First-principles data

- AuAgHg2 (Pmm2), -0.75% isotropic strain within the (001) plane: r²SCAN (remark: doubtful: it includes the strain energy of another functional's geometry) strain energy 1.923 meV/atom
- ordered Sc0.6In0.4N (R-3m), +1% [0001] uniaxial strain: PET-OMAD-S+D3(BJ) (machine-learned potential) strain energy 1.168 meV/atom, uniaxial normal stress (compression negative) 3.317 GPa
- ScCu3In2O6 (C2/m), -1.2% biaxial strain in the (001) plane: MACE-MPA-0 (machine-learned potential) strain energy 2.207 meV/atom, half-trace of the in-plane stress tensor (compression negative) -2.165 GPa
- beta-SbO2 (C2/c), -1.5% uniaxial strain along [100]: GGA-PBEsol strain energy 2.076 meV/atom, uniaxial normal stress (compression negative) -3.512 GPa
- W2MoCo (Fm-3m), under uniaxial strain of +1.6% in the [111] direction, other dimensions fixed: SevenNet-0 (machine-learned potential) strain energy 3.831 meV/atom, uniaxial normal stress (compression negative) 5.079 GPa
- CdZnSeTe (Pmm2), -2.4% biaxial (100) strain at constant perpendicular cell length: BLYP+D3 strain energy 12.60 meV/atom, half-trace of the in-plane stress tensor (compression negative) -3.020 GPa
- nitratine (NaNO3) (R-3c), -3% biaxial strain in the (0001) plane, other dimensions held: PET-MAD-S 1.6 (machine-learned potential) strain energy 7.354 meV/atom, half-trace of the in-plane stress tensor (compression negative) -3.447 GPa
- GaAl2As3 (I-4m2), +1% isotropic strain within the (001) plane: GGA-PBE strain energy 1.483 meV/atom, half-trace of the in-plane stress tensor (compression negative) 1.030 GPa
- Zn2SeTe (Pm), -2.25% biaxial strain in the (001) plane: PET-OMat-S+D3(BJ) (machine-learned potential) strain energy 9.155 meV/atom, half-trace of the in-plane stress tensor (compression negative) -2.683 GPa
- trigonal Te (P3121), +2% uniaxial strain along [1-100]: PBE+D3(BJ) strain energy 1.260 meV/atom, uniaxial normal stress (compression negative) 0.607 GPa
- RbNaH2O2 (Pm), -3% uniaxial strain along [001], other dimensions held: GGA-PBEsol strain energy 1.877 meV/atom, uniaxial normal stress (compression negative) -1.073 GPa
- SnPtS4 (P2/m), +2% biaxial (100) strain at constant perpendicular cell length: GGA-PBE (remark: doubtful: it includes the strain energy of another functional's geometry) strain energy -7.655 meV/atom
- InGa4As5 (I-4m2), -3% biaxial strain in the (110) plane, other dimensions held: SevenNet-l3i5 (machine-learned potential) strain energy 18.78 meV/atom, half-trace of the in-plane stress tensor (compression negative) -4.239 GPa
- AlBNSb (Cm), under uniaxial strain of -2.25% in the [010] direction, other dimensions fixed: SevenNet-0 (machine-learned potential) strain energy 4.641 meV/atom, uniaxial normal stress (compression negative) -4.133 GPa
- PbFCl-type ZrOS, under uniaxial strain of -3% in the [110] direction, other dimensions fixed: r²SCAN strain energy 13.58 meV/atom, uniaxial normal stress (compression negative) -11.01 GPa
- tetragonal BaTiO3 (P4mm), +2% uniaxial strain along [100]: DFT-LDA strain energy 3.799 meV/atom, uniaxial normal stress (compression negative) 4.936 GPa